* Sr3Ag4Al4 (space group I-43m): r2SCAN unscreened plasma frequency 2.62 eV, root-mean-square Fermi velocity 2.57 ×10⁵ m/s, ρ0 × λ 20.0 ×10⁻¹⁶ Ω m²